Calculated properties

Al1 N1, defect pair of a germanium dopant on an aluminum site and an aluminum monovacancy, charge +1, spin 3/2, about Cs symmetry, nucleus: Al with 4 N at 1.87 to 1.89 Å, 1.88 Å from the atom with the most spin, mean of 2 alike / PBEsol on HSE06 geometries (remark: the sign means little, as η is near 1) / ²⁷Al CQ: -2.82 MHz
alpha-Al2O3 [R-3c], interstitial Ru, charge +1, spin 1/2, about Ci symmetry, nucleus: Al with 6 O at 1.82 to 1.99 Å, 3.73 Å from the atom with the most spin, mean of 2 alike / PBEsol on HSE06 geometries / ²⁷Al CQ: -5.39 MHz / net spin within the atom's Voronoi cell: 0.005 electrons